La5PAs4 (space group Immm), (010) surface, 6.1 Å film | PET-OMat-S (machine-learned potential) | surface energy: 0.53 J/m2
rock-salt InAs (space group Fm-3m), (110) slab, thickness t = 4.0 Å | r2SCAN+SOC | surface energy: 0.46 J/m2; vs experiment: InAs (F-43m): surface energy 0.43 J/m² (single crystal, (110) face, indentation)
PtSn4 (space group P4/nbm), (100) slab, thickness t = 9.7 Å | r²SCAN | surface energy: 0.62 J/m2
AgTlI2 (space group I4/mcm), (100) slab, thickness t = 8.2 Å | MACE-MPA-0 (machine-learned potential) | surface energy: 0.04 J/m2